Cd$_2$GeSe$_4$ (I$\bar{4}$2m) | DFT (r2SCAN) | hole effective mass (harmonic mean over directions): 0.761 mₑ
CaBiPO6 (P312) | TASK | hole effective mass (harmonic mean over directions): 4.204 mₑ
BeCd$_3$SeTe$_3$ (Cm) | DFT (PBEsol) | hole effective mass (harmonic mean over directions): 0.241 mₑ | VRH shear modulus G: 16.74 GPa | E$_{Hill}$: 44.78 GPa | Poisson's ratio from the Hill-averaged bulk and shear moduli: 0.337 | longitudinal acoustic velocity (polycrystalline average): 3.449 km s⁻¹
BaSr2CaSeS3 (Pm) | DFT (r2SCAN) | hole effective mass (harmonic mean over directions): 0.546 mₑ | highest phonon frequency at q = 0 for the cell used in the calculation: 247.0 cm-1 | excess enthalpy over a mechanical mixture of P2/m BaSr$_2$CaSe$_4$ and P2/m BaSr$_2$CaS$_4$: 11.50 meV atom⁻¹
LiSeTeY (P3m1) | MVS | hole effective mass (harmonic mean over directions): 0.426 mₑ
Cl$_6$CsV (R$\bar{3}$) | DFT (LDA) | hole effective mass (harmonic mean over directions): 0.745 mₑ | VRH shear modulus G: 9.27 GPa | E$_{Hill}$: 24.54 GPa | elastic stiffness constant C$_{11}$: 40.94 GPa | elastic stiffness constant C$_{12}$: 18.34 GPa
Al$_4$As$_4$InP (R3m) | DFT (r2SCAN) | hole effective mass (harmonic mean over directions): 0.293 mₑ
BiS$_4$Ta (I4$_1$/a) | DFT (r2SCAN) | hole effective mass (harmonic mean over directions): 0.773 mₑ
Cs$_2$Li$_2$MgS$_4$Zn (C222) | r2SCAN+D4 (remark: doubtful) | hole effective mass (harmonic mean over directions): 1.747 mₑ
CaMgY4O8 (Amm2) | DFT (r2SCAN) (remark: doubtful) | hole effective mass (harmonic mean over directions): 1.536 mₑ
Cs2LiGaCl6 (P-3m1) | DFT (r2SCAN) | hole effective mass (harmonic mean over directions): 2.137 mₑ
SrCaZn2Te2O10 (C2) | AM05+U (remark: doubtful) | hole effective mass (harmonic mean over directions): 2.269 mₑ